First-principles data

VCsN2 (Fd-3m, #227) by SG4 => G_VRH 45.16 GPa, Young's modulus (Voigt–Reuss–Hill average) 119.4 GPa, single-crystal elastic constant C11 152.4 GPa, single-crystal elastic constant C12 91.57 GPa, single-crystal elastic constant C44 58.87 GPa
HgV (Pm-3m, #221) by WC (remark: not the ground state) => net magnetic moment μ 1.03 μB/atom
ZrHfSiP (P-6m2, #187) by DFT (PBEsol) => bulk modulus 134 GPa
ZrCoNiCu (Pmmm), on the lattice of TiCoNiCu by DFT (r2SCAN) => isotropic aggregate VP 6.762 km s⁻¹, aggregate shear-wave velocity VS 3.469 km s⁻¹, θD from elastic constants 510.9 K